DFT results

compound	symmetry	system	theory	result
orthorhombic LuBa2H3O2	Cccm, no. 66	-	r²SCAN	energy of formation -1.90 eV per atom
BaB2C5	Amm2	(100) surface	r²SCAN+rVV10	work function 1.98 eV
tetragonal AuCuPd5RuSc8	P4/nmm, no. 129	interstitial H (H(i))	r²SCAN	binding energy of one added H atom 1.14 eV; volume that one added H atom takes up 0.7 Å³; change of the cell's net moment with one H atom added -0.78 μB
zinc-blende AlP	F-43m	-	r²SCAN	volume 20.5 Å³ per atom
(101) monoclinic Nb3AgY12O28 surface	P2, no. 3	-	r²SCAN	surface energy 0.99 J/m²
(COS)(CO2)7	R3	N on O's site	the study of a defect (r²SCAN+rVV10, along one configuration coordinate)	room-temperature width of the acceptor's emission band 0.62 eV; defect's Huang-Rhys factor 3.1
orthorhombic UTl2Cl5	Pnma, no. 62	-	HSE	theoretical band gap 2.50 eV
tetragonal Ru2Fe2ZrHfSi2	P-4m2, no. 115	-	DD-r²SCANH with spin-orbit coupling	excess of the least direct gap over the band gap by DD-r2SCANH 0.00 eV
(100) orthorhombic AlAu surface	P2_12_12_1, no. 19	-	r²SCAN	work function 4.42 eV
(110) orthorhombic PdCs4Te2Cl2 surface	Cmmm, no. 65	-	r²SCAN+rVV10	ionization potential 3.72 eV
orthorhombic Ag2Pt	Cmcm, no. 63	-	r²SCAN+rVV10	bulk modulus 158 GPa
cubic SnCd6O8	Fm-3m, no. 225	-	HSE	volume 13.7 Å³ per atom